DFT results

Within r2SCAN+rVV10, amorphous Ta<sub>21.6</sub>La<sub>9.7</sub>O<sub>68.7</sub> (remark: a learned potential made the glass) is found to have a density of 7.369 g/cm³, a Young's modulus of 85.7 GPa, a mean coordination of the cations of 6.32, a mean bond length of 2.172 Å and a formation energy of -3.29 eV/atom.
Within r2SCAN meta-GGA, amorphous germanium-silicon-antimony-tellurium (12 at.% Ge, 19 at.% Si, 22 at.% Sb and 47 at.% Te) (remark: a learned potential made the glass) is found to have a static dielectric constant of 20.6.
Within r2SCAN meta-GGA, amorphous Si75Zr19P6 oxide (remark: a learned potential made the glass) is found to have a static dielectric constant of 5.27.
Within r2SCAN with HSE06's shift, amorphous Hf<sub>20.1</sub>Al<sub>15.8</sub>O<sub>64</sub> (remark: a learned potential made the glass) is found to have a calculated Tauc gap of 5.68 eV and a refractive index at 633 nm of 1.956.
Within r2SCAN+rVV10, amorphous Hf<sub>20.9</sub>La<sub>11.4</sub>Ba<sub>4.4</sub>O<sub>63.3</sub> (remark: a learned potential made the glass) is found to have a density of 7.697 g/cm³, a Young's modulus of 104 GPa, a mean coordination of the cations of 6.58, a mean bond length of 2.330 Å and a formation energy of -3.70 eV/atom.
Within r2SCAN meta-GGA, amorphous Ge<sub>16.7</sub>Ti<sub>16.7</sub>O<sub>66.7</sub> (remark: a learned potential made the glass) is found to have a static dielectric constant of 12.7.
Within r2SCAN meta-GGA, amorphous Si<sub>24.7</sub>Al<sub>11.3</sub>B<sub>4.4</sub>O<sub>32.8</sub>N<sub>26.8</sub> (remark: a learned potential made the glass) is found to have a static dielectric constant of 6.71.
Within r2SCAN with HSE06's shift, amorphous AsS<sub>3</sub> (remark: a learned potential made the glass) is found to have a refractive index at 1550 nm of 2.250.